DFT results

* TiSnF6 in C2/c: r²SCAN shortest Ti–F bond length 1.83 angstrom, shortest Sn–F bond length 2.19 angstrom
* ZnNiGe in P4/nmm, tetragonal: r²SCAN shortest Ni–Ge bond length 2.44 angstrom, shortest Zn–Ge bond length 2.49 angstrom
* Ba2PuO10As2 in C2/m, monoclinic: r2SCAN+U shortest As–O bond length 1.67 angstrom, shortest Pu–O bond length 1.74 angstrom, shortest Ba–O bond length 2.63 angstrom
* Ru2MnSc in P4/mmm, tetragonal: r²SCAN shortest Mn–Ru bond length 2.68 angstrom, shortest Sc–Ru bond length 2.68 angstrom
* Cu2BaGe in Pmmn, orthorhombic: r²SCAN shortest Cu–Cu distance 2.45 angstrom, shortest Cu–Ge bond length 2.54 angstrom, shortest Ba–Cu bond length 3.13 angstrom
* CuAg2Br2Cl in Cmc21, orthorhombic: r2SCAN+rVV10 shortest Cu–Cl bond length 2.28 angstrom, shortest Cu–Br bond length 2.54 angstrom, shortest Ag–Cl bond length 2.66 angstrom
* Ag4Ba3Ge2 in C2/m, monoclinic: r²SCAN shortest Ag–Ge bond length 2.59 angstrom, shortest Ba–Ag bond length 3.44 angstrom
* Pd7Ca3B2 in R-3m, rhombohedral: r²SCAN shortest Pd–B bond length 2.15 angstrom, shortest Pd–Pd distance 2.74 angstrom, shortest Ca–Pd bond length 3.12 angstrom